Simulation summary

At the the Bethe-Salpeter equation for an X-ray absorption spectrum (on r²SCAN's bands) level, Li5PSe4Cl2 (Cm) shows a cross-section at the first peak of the Cl K edge by the Bethe-Salpeter equation of 0.22 Mb. At the the Bethe-Salpeter equation for an X-ray absorption spectrum (on r²SCAN's bands) level, orthorhombic HCl shows a cross-section at the first peak of the Cl K edge by the Bethe-Salpeter equation of 0.28 Mb. According to the Bethe-Salpeter equation for an X-ray absorption spectrum (on r²SCAN's bands), CaPb2O2Cl2 (C2/m) has a cross-section at the first peak of the Cl K edge by the Bethe-Salpeter equation of 0.14 Mb. At the the Bethe-Salpeter equation for an X-ray absorption spectrum (on r²SCAN's bands) level, CuK<sub>2</sub>Cl<sub>5</sub> (#107) (remark: at one of Cl's 2 sites) shows a cross-section at the first peak of the Cl K edge by the Bethe-Salpeter equation of 0.15 Mb. According to the Bethe-Salpeter equation for an X-ray absorption spectrum (on r²SCAN's bands), Cs2ZrCl4F2 (C2/m) has a cross-section at the first peak of the Cl K edge by the Bethe-Salpeter equation of 0.08 Mb. According to the Bethe-Salpeter equation for an X-ray absorption spectrum (on r²SCAN's bands), Cl (#64) has a cross-section at the first peak of the Cl K edge by the Bethe-Salpeter equation of 0.47 Mb.